{"formula": "second intermediate in the F⁻-mediated aqueous cleavage of the Si-Ge bond of the SiGe model cluster SiH2(GeH3)-GeH3", "case": "6 further explicit waters, etchant at 1 mol/L, associative path; at this point: with the bond broken and a new group on the center", "xc": "ωB97M-V/SMD//B3LYP-D4", "partial charge on the central Si from IAO population analysis [e]": 0.93, "net atomic charge of the leaving Ge from IAO population analysis [e]": -0.41, "Wiberg bond index of the newly formed Si–F bond": 0.55}